Calculated properties

Q: What does r2SCAN+SOC give for Tl6CdCl8 [Fm-3m]?
A: The valence-band ΔSO is 0.007 eV, the valence-band spin splitting is 0.00 meV, the valence-band spin-splitting constant is 0.00 eV Å, the conduction band spin-splitting energy is 0.00 meV and the spin-splitting coefficient αCB is 0.00 eV Å.

Q: What does DFT-HSE06 give for BiCr3(BO3)4 [R32]?
A: The maximum absolute local magnetic moment on Cr (atomic-sphere integration) is 2.45 μ_B.